Calculated properties

Crystal, Case, Theory, Remark, Quadrupole coupling C_Q of ¹⁷O [MHz], Field-gradient asymmetry η
low-density amorphous InGaZnO4 (5.24 g/cm³), "O atom (bonded to 1 In, 1 Ga and 1 Zn; 3.90 Å from the defect) at interstitial H (charge +1; as a hydroxyl; nearest metals In at 2.8 Å, Zn at 2.9 Å, In at 3.0 Å, Zn at 3.0 Å and In at 3.1 Å)", r²SCAN, such values missed their lab check; a learned potential made the glass; includes a lasting rearrangement of the glass, 5.94, 0.26